{"compound": "V at the Σ5 (310)[001] symmetric tilt grain boundary in fcc Cu", "system": "one solute atom per 0.81 nm²", "method": "r2SCAN", "remark": "not checked against measurements", "free-surface segregation energy from a substitutional site in bulk Cu (negative if bound) (solute at its most stable site on either fracture surface) [eV]": -0.14}
{"compound": "corundum (alumina)", "system": "hafnium incorporated on the aluminum sublattice (Hf(Al)), charge -1, no free-carrier scattering, 1e20 defects/cm³, averaged over directions", "method": "PBEsol (partly with r²SCAN force constants) + T-matrix and Boltzmann transport", "remark": "the same calculation in r2SCAN missed its lab check on dopants that give free carriers; may not be converged in the phonon mesh", "lattice thermal conductivity at 300 K (with only the defect's mass change) [W/(m K)]": 26.1}
{"compound": "transition state 2 of the Si(OH)2F-OSi(OH)3 + HF2⁻ reaction in aqueous solution (Si–O scission, cluster model of SiO2)", "system": "6 further explicit waters, etchant at 1 mol/L, associative path; at this point: Si-O breaks and H transfer", "method": "ωB97M-V/SMD//B3LYP-D4", "Si-O Wiberg bond order (bond to the leaving group)": 0.38, "intrinsic atomic orbital charge on the central Si [e]": 1.96, "intrinsic atomic orbital charge on the leaving O [e]": -0.92}
{"compound": "a rearranged form of bare C54-TiSi2(001), after adsorbing 0.6 Br per nm²", "system": "1.57 nm² cell", "method": "r²SCAN+rVV10", "remark": "a rebuilt layer, which a real surface needn't reach", "mean Bader charge before the modification (surface Ti bonded to 1 Br of the added atoms) [e]": 1.18, "mean Bader charge after the modification (surface Ti bonded to 1 Br of the added atoms) [e]": 1.24, "mean length of the intact back bonds to Si, Ti before the modification (surface Ti bonded to 1 Br of the added atoms) [Å]": 2.643, "mean length of the intact back bonds to Si, Ti after the modification (surface Ti bonded to 1 Br of the added atoms) [Å]": 2.680}
{"compound": "ordered PbZr0.5Ti0.5O3", "space_group": "R3m", "system": "rhenium incorporated on the titanium sublattice (Re(Ti))", "method": "G0W0@r²SCAN + r²SCAN relaxation energies", "remark": "spin-orbit coupling matters here, and is left out; less sure for a partly filled d or f shell; a charge may not be stable; the host's gap is unsure; not converged with the cell's size; not checked against measurements", "transition level above valence band (+3/+2) [eV]": 1.92}
{"compound": "non-crystalline HfO2 layer over a non-crystalline InGaZn4O7 underlayer", "system": "O atom (bonded to 1 H at 0.99 Å and 3 Hf at 2.14 to 2.40 Å; bonded to the added H; 2.6 Å into the amorphous HfO2 from the interface) at interstitial H (charge +1; 1.8 Å into the amorphous HfO2 from the interface) in a stack", "method": "PBEsol ΔSCF on HSE06 geometries", "remark": "atoms' shifts narrowly missed their lab check; one small model of the interface", "core-level O 1s binding-energy shift (relative to the mean line inside the amorphous HfO2 without the defect) [eV]": 1.67, "initial-state part of the O 1s shift (relative to the mean line inside the amorphous HfO2 without the defect) [eV]": 1.15, "final-state (screening) part of the O 1s shift (relative to the mean line inside the amorphous HfO2 without the defect) [eV]": 0.52}
{"compound": "amorphous HfO2 with 6.7 F per nm²", "system": "etch step *HfF4 + HF(g) → *HfF4-F + H (on 1 O), where F is shared with Hf (HF splitting its H-F bond), at a site where one Hf atom starts bonded to O at 1.96, O at 2.03, O at 2.03, F at 2.16, F at 2.18, F at 2.25, F at 2.43 Å, 1.19 nm² cell", "method": "ωB97M-V//r²SCAN+rVV10", "remark": "not checked against measurements; one patch of a glass that a learned potential made; one site of one small amorphous model; other bonds change too; the product isn't quite the equation's; the surface is metastable, as it has a lower form", "reaction energy (from the separated reactants to the product) [eV]": -0.96}
{"compound": "bare (110)-oriented Mo", "system": "band of the W-F stretch of F bonded to Mo and W (2 modes per cell) at the reacting site before the step WF5* → WF4* + F* (earlier: WF6 dissociates at its bond to F), 1.1 nm² cell", "method": "rev-vdW-DF2", "remark": "not checked against measurements", "infrared intensity (per cell, field normal to the surface) [km/mol]": 4.3}
{"compound": "rhodium aluminide", "space_group": "Pm-3m", "system": "vacancy-mediated titanium diffusion, on Rh's site, paired with a vacancy of Rh, rich limits set by the pure elements or spontaneous vacancies, ignoring other compounds", "method": "optB86b-vdW on r²SCAN geometries", "remark": "the same calculation in r2SCAN missed its lab check; an upper bound; diffusion in real samples may be far faster", "activation energy of diffusion with equilibrium vacancies (Rh-rich) [eV]": 5.03, "activation energy of diffusion with equilibrium vacancies (Al-rich) [eV]": 3.29}
{"compound": "polar orthorhombic (Pca21) HfO2 with Y on 6.25% of the cation sites and compensating vacancies on 1.56% of the O sites", "system": "(001) film at +2% biaxial strain, one quasi-random Hf30Y2O63 cell, uniform polarization reversal with the polar and spacer layers swapping roles", "method": "r²SCAN+rVV10", "remark": "not checked against measurements", "energy of the reversed state relative to the start, with the dopants left in place [meV per formula unit]": 9.6, "spontaneous polarization (half the charge switched along c) [μC/cm²]": 41.8}
{"compound": "amorphous In-Zn oxide (In:Zn = 5:1)", "system": "O atom (bonded to 4 In at 2.09 to 2.39 Å) (the higher in coupling of 2 such), defect-free, quenched sample 3", "method": "HSE06 on r²SCAN geometries", "remark": "such values missed their lab check; a learned potential made the glass", "quadrupole coupling C_Q of ¹⁷O [MHz]": 2.63}
{"compound": "O vacancy with added H near the interface of SiO2 on the polar faces of GaN", "system": "2.5 Å into the amorphous SiO2 from interface 1, the Ga face, (0001), of GaN against SiO2", "method": "HISS", "remark": "one site in one model; a metastable level in HSE06; the passivant doesn't stay bonded at the defect; the defect moves or rebonds away from this site; the same calculation in HSE06 missed its lab check", "transition level above valence band of GaN (+3/+2) [eV]": 2.98}
{"compound": "4H-silicon carbide", "system": "pair made of scandium incorporated on the silicon sublattice and vanadium incorporated on the silicon sublattice, 4H polytype, charge -1, spin 1/2, on the quasi-cubic site of Si and the quasi-cubic site of Si, about C1 symmetry, nucleus: Si with 4 C at 1.83 to 1.90 Å, 3.15 Å from the atom with the most spin", "method": "HSE06", "remark": "the isotropic part lacks core polarization", "isotropic ²⁹Si hyperfine coupling a [MHz]": -24.3, "axial ²⁹Si hyperfine coupling b (A∥ = a + 2b) [MHz]": -1.34}
{"compound": "ZrSi2", "space_group": "Cmcm", "system": "C49 structure, axes c < a < b, in tension along [010], other stresses relaxed", "method": "PBEsol", "remark": "not checked against measurements", "engineering tensile strain at the peak stress [%]": 21.2}
{"compound": "amorphous phase of In-Ga-Zn-O with 3:2:1 cation stoichiometry", "system": "O atom (bonded to 2 In and 1 Zn; 3.62 Å from the defect) at interstitial H (charge -1; as H on metal; nearest metals In at 1.8 Å, In at 2.2 Å, Ga at 3.0 Å, Zn at 3.6 Å and In at 3.7 Å)", "method": "HSE06 on r²SCAN geometries", "remark": "such values missed their lab check; a learned potential made the glass; usually not the lowest form at this charge; includes a lasting rearrangement of the glass", "quadrupole coupling C_Q of ¹⁷O [MHz]": 4.13}
{"compound": "amorphous phase of In-Ga-Zn-O with 5:1:3 cation stoichiometry", "system": "O atom (of a hydroxyl; neighbours Zn at 2.20 Å (which has 5 O), In at 2.25 Å (6 O), In at 2.32 Å (5 O), In at 2.46 Å (6 O); H at 0.975 Å; 0.98 Å from the defect) at interstitial H (charge +1; as a hydroxyl; nearest metals Zn at 2.6 Å, In at 2.6 Å, In at 2.7 Å, In at 2.7 Å and In at 2.8 Å)", "method": "LAK ΔSCF on r²SCAN geometries", "remark": "a learned potential made the glass; without the cell's charged background, about 0.2 eV higher per unit of positive charge", "core-level O 1s binding-energy shift (relative to its element's mean in the defect-free film) [eV]": 1.71}